Calculated properties

1. Pca2_1 Hf0.5Zr0.5O2 (111) slab in vacuum (5 cation layers), polarization along c, alternating Hf and Zr planes, 1 O per 45 Å² cell on each surface replaced by 2 F each: r2SCAN+rVV10 (remark: not checked against measurements; the k-mesh can miss a band edge) Eea relative to the bulk conduction-band edge (positively polarised face) 2.88 eV, electron affinity from the bulk CBM at the negative polar surface 4.37 eV
2. vacuum-separated HfO2 (111) slab containing 3 cation layers and constructed from the monoclinic structure (space group P21/c), zero adsorbate coverage: r2SCAN+rVV10 (remark: not checked against measurements; the k-mesh can miss a band edge) E_vac − E_CBM(bulk) averaged over both faces 2.82 eV